Computed values

melt-quenched amorphous Si0.83Al0.17O0.658N0.838
functional: r2SCAN
remark: a learned potential made the glass
static dielectric constant: 7.404

melt-quenched amorphous 53ZnO–34SnO2–13WO3 (mol%)
functional: r2SCAN
remark: a learned potential made the glass
static dielectric constant: 13.844

melt-quenched amorphous 47.5HfO2–19.4La2O3–27.5ZrO2–5.6Ta2O5 (mol%)
functional: r2SCAN
remark: a learned potential made the glass
static dielectric constant: 21.280

amorphous Si67B33 oxide
functional: r2SCAN
remark: a learned potential made the glass
static dielectric constant: 3.592

amorphous Ge38As28Se34
functional: r2SCAN
remark: a learned potential made the glass
static dielectric constant: 17.367

melt-quenched amorphous 70TiO2–30TeO2 (mol%)
functional: r2SCAN
remark: a learned potential made the glass
static dielectric constant: 29.320

melt-quenched amorphous Si0.82Zr0.18O0.255N1.163
functional: r2SCAN
remark: a learned potential made the glass
static dielectric constant: 10.235

melt-quenched amorphous 63HfO2–37ZrO2 (mol%)
functional: r2SCAN
remark: a learned potential made the glass
static dielectric constant: 20.374

melt-quenched amorphous 53.9SnO2–21.8SiO2–20.7WO3–3.6Ga2O3 (mol%)
functional: r2SCAN
remark: a learned potential made the glass
static dielectric constant: 10.568

amorphous Sn45Ga28Si20Hf7 oxide
functional: r2SCAN
remark: a learned potential made the glass
static dielectric constant: 12.174

melt-quenched amorphous 72.4Ta2O5–27.6GeO2 (mol%)
functional: r2SCAN
remark: a learned potential made the glass
static dielectric constant: 16.364

melt-quenched amorphous C51H28Si21 (2.037 g/cc)
functional: r2SCAN
remark: a learned potential made the glass
static dielectric constant: 10.556

amorphous Hf63Zn37 oxide
functional: r2SCAN
remark: a learned potential made the glass
static dielectric constant: 17.408

amorphous Ge15Te50S35
functional: r2SCAN+rVV10
remark: a learned potential made the glass; the alloy has partly unmixed
static dielectric constant: 18.5

melt-quenched amorphous B64H29N7 (2.025 g/cc)
functional: r2SCAN
remark: a learned potential made the glass
static dielectric constant: 9.680

melt-quenched amorphous 38.9La2O3–61.1BaO (mol%)
functional: r2SCAN
remark: a learned potential made the glass
static dielectric constant: 22.146

melt-quenched amorphous 60.1HfO2–26.6La2O3–13.3Ta2O5 (mol%)
functional: r2SCAN
remark: a learned potential made the glass
static dielectric constant: 21.006

melt-quenched amorphous 32.3In2O3–21.5Ga2O3–29.2SnO2–16.9ZnO (mol%)
functional: r2SCAN
remark: a learned potential made the glass
static dielectric constant: 14.766

melt-quenched amorphous 46Ga2O3–54SnO2 (mol%)
functional: r2SCAN
remark: a learned potential made the glass
static dielectric constant: 13.072

amorphous Ta53Ti36Ge11 oxide
functional: r2SCAN
remark: a learned potential made the glass
static dielectric constant: 19.416

melt-quenched amorphous Si34Ge33Se33
functional: r2SCAN
remark: a learned potential made the glass
static dielectric constant: 13.124

melt-quenched amorphous 69.5Ta2O5–30.5SiO2 (mol%)
functional: r2SCAN
remark: a learned potential made the glass
static dielectric constant: 13.859

melt-quenched amorphous Si0.78Zr0.22O0.781N0.813
functional: r2SCAN
remark: a learned potential made the glass
static dielectric constant: 9.319

melt-quenched amorphous Si28Sb14Ge12Se46
functional: r2SCAN
remark: a learned potential made the glass
static dielectric constant: 11.021